| formula | case | functional | max. bond angle H-Al-N [°] |
|---|---|---|---|
| gaseous AlH3(NHMe2)⁺ | doublet, cation of: (dimethylamine)trihydridoaluminium | ωB97X-D3(BJ) | 114 |
| gaseous AlH3(NMe3)⁺ | doublet, cation of: trihydrido(trimethylamine)aluminium | ωB97X-D3(BJ) | 115 |